## Mg2Zn5S7 (space group R3m)
SOGGA results
volume per atom: 19.9 A^3/atom

## V2W3CN4 (space group P3m1)
AM05 results
DOS near E_F (about ±0.2 eV): 0.400 states/eV per atom

## orthorhombic tridymite (silica) (space group C222_1)
HSE06 results
computed energy band gap: 7.38 eV
experiment: SiO2 (amorphous): band gap = 8.9 eV (approximate)

## ordered LiGaSe0.5Te1.5 (space group C2)
PBEsol results
volume per atom: 27.6 A^3/atom

## BaCd2Pb3S6 (space group C2/m)
r2SCAN results
remark: without LO-TO splitting
highest phonon wavenumber at q = 0 (without LO–TO splitting): 269 cm^-1

## Pb2Ge2STe3 (space group R3m), +2.4% biaxial strain in the (0001) plane
PET-OMat-S (machine-learned potential) results
remark: without LO-TO splitting
highest phonon wavenumber at q = 0 (without LO–TO splitting): 187 cm^-1

## BaMgGaSn2 (space group I-4m2)
PET-MAD-S 1.6 (machine-learned potential) results
stiffness matrix element C44: 4.87 GPa
polycrystalline Poisson's ratio ν (Hill average): 0.405
aggregate compressional wave velocity V_P: 3.117 km s⁻¹
isotropic aggregate V_S: 1.244 km s⁻¹
θ_D^el: 137.2 K

## SrNiGaGe2 (space group I4mm)
AM05 results
DOS near E_F (about ±0.2 eV): 0.320 states/eV per atom